Crystal  Space group  Method  Static dielectric constant ε<sub>0</sub>
KIrS<sub>2</sub>  No. 166  r2SCAN+D3(BJ)-ATM  10